First-principles data

Ru(0001) (clean surface), reaction HfCl4 → HfCl3* + Cl* at a full inhibitor layer of butyltrihydroxysilane (bound by Si(nBu)(OH)3 → SiC4H11O3* + ½ H2; 5.1 per nm²), less one molecule per cell,, 1.57 nm² slab cell, gas phase at 10 Pa
functional: transition-state theory on optB88-vdW//r2SCAN+rVV10
remark: not checked against measurements; from a constrained structure, not a true saddle; the rate leaves out the wait in a deeper state, so may be far too fast; the reference layer relaxed to a lower form; the top may be a constrained point on the way into the layer; with estimated vibrations
log₁₀ of the net reaction rate per surface site (s⁻¹) at 150 °C, side reactions ignored: -5.3
log₁₀ of the net reaction rate per surface site (s⁻¹) at 250 °C, side reactions ignored: -4.3
log₁₀ of the net reaction rate per surface site (s⁻¹) at 350 °C, side reactions ignored: -3.7

W(110) (clean surface), reaction Ta(NtBu)(NMe2)3 → C10H26N4Ta* + H* (by C-H scission; Ta(NtBu)(NMe2)3 = (tert-butylimido)tris(dimethylamido)tantalum) at a full inhibitor layer of aniline (bound by aniline → C6H6N* + ½ H2; 2.7 per nm²), less one molecule per cell,, 1.48 nm² slab cell, gas phase at 10 Pa
functional: transition-state theory on r2SCAN+rVV10
remark: not checked against measurements; assumes that the H is carried off; its electronic state is in doubt; with estimated vibrations
log₁₀ of the net reaction rate per surface site (s⁻¹) at 150 °C, side reactions ignored: 1.2
log₁₀ of the net reaction rate per surface site (s⁻¹) at 250 °C, side reactions ignored: -0.3
log₁₀ of the net reaction rate per surface site (s⁻¹) at 350 °C, side reactions ignored: -1.3

amorphous HfO₂ with 6.7 OH/nm², reaction OctPO3H2 → C8H18O3P* + H* (by O-H scission; OctPO3H2 = octylphosphonic acid), 2.39 nm² slab cell, gas phase at 10 Pa
functional: transition-state theory on r2SCAN+rVV10
remark: this method missed its lab check on sticking probabilities; a lower path may exist; one patch of a glass that a learned potential made; the product can fall back, so it assumes a further step that takes 1 s; with estimated vibrations
log₁₀ of the net reaction rate per surface site (s⁻¹) at 150 °C, side reactions ignored: 4.2
log₁₀ of the net reaction rate per surface site (s⁻¹) at 250 °C, side reactions ignored: 3.6
log₁₀ of the net reaction rate per surface site (s⁻¹) at 350 °C, side reactions ignored: 2.9
log₁₀ of the net reaction rate per surface site (s⁻¹) at 450 °C, side reactions ignored: 0.8

clean TiN(100), reaction Ru(EtCp)2 → C14H17Ru* + H* (by C-H scission, on the surface's metal atoms; Ru(EtCp)2 = bis(ethylcyclopentadienyl)ruthenium) at a full inhibitor layer of p-toluidine (bound by toluidine → C7H8N* + ½ H2; 5.6 per nm²), 1.78 nm² slab cell, gas phase at 10 Pa
functional: transition-state theory on rev-vdW-DF2//r2SCAN+rVV10
remark: not checked against measurements; a surface atom is drawn up, over an unknown barrier; from a constrained structure, not a true saddle; its electronic state is in doubt; the final products' energy is unknown; with estimated vibrations
log₁₀ of the net reaction rate per surface site (s⁻¹) at 150 °C, side reactions ignored: -80.4
log₁₀ of the net reaction rate per surface site (s⁻¹) at 250 °C, side reactions ignored: -65.2
log₁₀ of the net reaction rate per surface site (s⁻¹) at 350 °C, side reactions ignored: -54.9